Computed values

Compound, System, Functional, Smallest bond length d(Al–O) [Å], Distance from Al to its farthest bonded O neighbor [Å], Length of the Al–H bond [Å]
pristine (0001) facet of α-phase Al2O3, "surface Al atom (bonded to 3 O and H; 0.3 Å above the adsorbate-free surface's top heavy atom) beside intact adsorbed BH3, adsorbate coverage of 0.73 per nm²", r²SCAN+rVV10, 1.69, 1.79, 1.72